Calculated properties

Compound & Space group & Case & experiment & Method & Remark & Result \\
\hline
hexagonal Sc₃GeN₂ & P6₃/mmc, No. 194 & neutral scandium vacancy (3-fold site), 36-atom cell & - & HSE06 & - & density of states within about 0.4 eV of the Fermi level 0.172 states/eV per atom \\
triclinic Al₂Te₂BrI & P1, No. 1 & - & - & rev-vdW-DF2 & - & electron effective mass 0.38 m_e \\
monoclinic Si₂CN₄ & Pc, No. 7 & niobium substitutional on silicon, 1 in 8 & - & optB86b-vdW & - & net spin moment of the cell 0.999 μB; largest spin moment on one atom 0.751 μB \\
RbAgO2 & C2/c & (100) surface, 13.1 Å film & - & r2SCAN+D3(BJ) & - & ionization potential 5.04 eV \\
tetragonal Mg₂CaBa₃ & P4/mmm, No. 123 & - & - & r2SCAN+SOC & - & formation energy -0.03 eV/atom \\
rhombohedral Hg₃Cd₂S₂Te₃ & R3m, No. 160 & - & - & SevenNet-0 (machine-learned potential) & - & shear modulus (Hill average) 8.94 GPa; Young's modulus (Hill average) 24.77 GPa; elastic constant C11 47.62 GPa; elastic constant C12 28.66 GPa; elastic constant C13 27.49 GPa; elastic constant C33 62.97 GPa \\
tetragonal LaBa₄O₅ & I4, No. 79 & - & - & HSE06 & - & calculated band gap 0.00 eV \\
TiTa₃C₄ & - & slab cut parallel to the (112̄0) plane, about 8 Å thick ({110} on the underlying cubic axes), with V for the outermost Ta & - & HSE06 & - & work function 4.26 eV \\
K2NaNbSe4 & I-42m & (100) surface, 8.0 Å film & - & r2SCAN & doubtful: the cells may differ in a second way, such as a distortion that only some of them made, so their differences needn't come from the stated change & surface energy 0.20 J/m2 \\
LaO & I-43m & (110) surface, 10.5 Å film & bulk LaO (NaCl type, Fm-3m): band gap 0 eV (metallic, no gap) & HSE06 & - & calculated band gap 0.00 eV \\
monoclinic Nb₂La₂Ca₃BaO₁₂ & Pm, No. 6 & - & - & HSE06 & - & volume 14.7 Å³/atom \\
CdHgTe2 & P3m1 & (11-20) surface, 4.6 Å film & - & HSE06 & - & calculated smallest direct gap 2.602 eV \\
monoclinic TeSe₅ & C2, No. 5 & (100) surface, 10.5 Å film & - & r2SCAN & - & calculated band gap 0.98 eV \\
orthorhombic Zr₄Hf₂Si₃ & Amm2, No. 38 & - & - & r2SCAN+SOC & - & volume 19.5 Å³/atom \\
tetragonal Ga₂AgLiS₄ & I4̄, No. 82 & - & - & PET-OMAD-S+D3(BJ) (machine-learned potential) & - & shear modulus (Hill average) 20.90 GPa; Young's modulus (Hill average) 56.24 GPa; elastic constant C11 80.26 GPa; elastic constant C12 51.55 GPa; elastic constant C13 52.16 GPa; elastic constant C33 73.95 GPa \\
monoclinic Ga₂MnS₂Se₂ & C2, No. 5 & lead substitutional on gallium (site 1 of 2), 1 in 10 & - & r2SCAN & - & calculated widest gap near the Fermi level 0.979 eV; calculated gap between filled and empty levels 0.562 eV \\